First-principles data

[PBEsol] SrBrCl (No. 65): volume = 35.3 Å³/atom